1. freestanding (1̄11)-oriented monoclinic HfO₂ (P21/c) thin film with a thickness of 6 cation layers, bare, doped with 1 N for O and 1 F for O per 44 Å² cell, dopants in the second cation layer: one-shot HSE06 on r2SCAN+rVV10 orbitals and geometries (remark: not checked against measurements) solution energy (taking up HF and NH3 and giving off H2O) 1.533 eV per N